DFT results

fluorinated monoclinic HfO2(-111) surface at a F coverage of 18.3 nm⁻², ligand transfer F* + NbCl5 → Cl* + NbFCl4, which hands Cl to a top Hf atom (originally bonded to 5 F and 3 O), 1.31 nm² cell / HSE06-D3(BJ)//r²SCAN+rVV10 (remark: r2SCAN+rVV10 missed its lab check on barriers; a higher saddle may lie on the way; the starting site has a lower form; the surface is metastable, as it has a lower form) / forward activation barrier starting from the adsorbed reactant: 0.73 eV / transition-state energy relative to the separated reactants: -0.23 eV / E_a,rev (from the adsorbed products): 0.94 eV